Calculated properties

[BLYP] Sr₅Bi₂O₂ in P4/mmm, #123, S-for-O substitution, substituted fraction x = 1/8 (remark: doubtful: it includes the strain energy of another functional's geometry): substitution energy = 1.8 eV